At the DFT-r2SCAN level, ErTaO4 (space group P2/c) shows a highest polar longitudinal frequency of 833 cm-1.